Simulation summary

With PET-OMat-S (machine-learned potential), we obtain for Ag3AlGa2Se6 in P31m (remark: doubtful: the cell and its end members may not have kept one structure) an enthalpy of mixing ΔH_mix from the P3m1 end members AgAlSe2 and AgGaSe2 of 0.943 meV per atom.